Computed values

DFT (r2SCAN) gives Sc2BiSe (R3m) an average Sc Bader charge of 1.53 e, an average Bi Bader charge of -1.47 e and an average Se Bader charge of -1.60 e.
DFT (r2SCAN) predicts that Hf2CoSb (P21/m) has an average Hf Bader charge of 1.45 e, an average Co Bader charge of -1.59 e and an average Sb Bader charge of -1.32 e.
DFT (r2SCAN) gives Zr4ZnGaN2 (P-6m2) an average Zr Bader charge of 1.56 e, an average Zn Bader charge of -1.15 e, an average Ga Bader charge of -1.13 e and an average N Bader charge of -1.97 e.
DFT (r2SCAN) gives BaCuAs2 (Fmm2) an average Ba Bader charge of 1.31 e, an average Cu Bader charge of 0.18 e and an average As Bader charge of -0.74 e.
DFT (r2SCAN) gives Pd₈Ga₂P (C2/m, #12) an average Pd Bader charge of -0.18 e, an average Ga Bader charge of 0.67 e and an average P Bader charge of 0.10 e.
r²SCAN+rVV10 gives Rb2NaTaSe4 (Fddd) an average Rb Bader charge of 0.84 e, an average Na Bader charge of 0.81 e, an average Ta Bader charge of 1.78 e and an average Se Bader charge of -1.07 e.
r²SCAN+rVV10 predicts that La₈SiSe₄S₃ (R3̄m, #166) has an average La Bader charge of 1.56 e, an average Si Bader charge of -1.97 e, an average Se Bader charge of -1.45 e and an average S Bader charge of -1.58 e.
DFT (r2SCAN) gives V₁₂WSn₃ (Pmmm, #47) an average V Bader charge of 0.44 e, an average W Bader charge of -1.60 e and an average Sn Bader charge of -1.22 e.
DFT (r2SCAN) gives RhV₂S₄ (C2/m, #12) an average Rh Bader charge of 0.54 e, an average V Bader charge of 1.45 e and an average S Bader charge of -0.86 e.
DFT (r2SCAN) gives IrCu2Zn8 (Immm) an average Ir Bader charge of -1.14 e, an average Cu Bader charge of -0.31 e and an average Zn Bader charge of 0.22 e.
DFT (r2SCAN) gives Ti3CuC (Cmcm) an average Ti Bader charge of 1.30 e, an average Cu Bader charge of -1.72 e and an average C Bader charge of -2.18 e.
r²SCAN+U gives Ca₂CoWO₆ (C2/m, #12) an average Ca Bader charge of 1.62 e, an average Co Bader charge of 1.44 e, an average W Bader charge of 3.18 e and an average O Bader charge of -1.31 e.